Task: estimate the the study of a defect (r²SCAN+rVV10, against HSE06's band edges) result for a H interstitial defect in AgYBaTe₃ in Cmcm.
Answer: ΔH_f of the defect at E_F = E_VBM + E_g/2 in its most favorable growth limit 1.89 eV

Task: estimate the the study of a defect (r²SCAN, against HSE06's band edges) result for a Cu interstitial defect in Ga₄Ba₃O₉ in P1̄.
Answer: ΔH_f of the defect at E_F = E_VBM + E_g/2 in its most favorable growth limit 0.70 eV and copper interstitial defect formation energy relative to the pure element, with the Fermi level at midgap 0.70 eV

Task: estimate the the study of a defect (r²SCAN+rVV10, against HSE06's band edges) result for Sb on Se's site in SrSnSe2 in P21/c.
Answer: ΔH_f of the defect at E_F = E_VBM + E_g/2 in its most favorable growth limit 0.92 eV

Task: estimate the the study of a defect (r²SCAN, against HSE06's band edges, with one trapped carrier's self-interaction removed) result for Sb at the Te position in Zn₂Mg₂Te₃Se in P4̄m2.
Answer: ΔH_f of the defect at E_F = E_VBM + E_g/2 in its most favorable growth limit 0.48 eV

Task: estimate the the study of a defect (r²SCAN+rVV10, against HSE06's band edges, with one trapped carrier's self-interaction removed) result for As at the Se position in Be₃Se₂S in Cmc2₁.
Answer: ΔH_f of the defect at E_F = E_VBM + E_g/2 in its most favorable growth limit 0.25 eV

Task: estimate the the study of a defect (r²SCAN, against HSE06's band edges) result for a H interstitial defect in calcium ferrite-type CaAl₂O₄ in Pnma.
Answer: ΔH_f of the defect at E_F = E_VBM + E_g/2 in its most favorable growth limit 1.89 eV

Q: What does the study of a defect (r²SCAN, against HSE06's band edges) give for interstitial Na in BiScO3 in Pnma?
A: The ΔH_f of the defect at E_F = E_VBM + E_g/2 in its most favorable growth limit is 1.83 eV and the sodium interstitial defect formation energy relative to the pure element, with the Fermi level at midgap is 0.08 eV.

Task: estimate the the study of a defect (r²SCAN+rVV10, against HSE06's band edges) result for interstitial H in Hg2Cd3SeS4 in I-4m2.
Answer: ΔH_f of the defect at E_F = E_VBM + E_g/2 in its most favorable growth limit 0.70 eV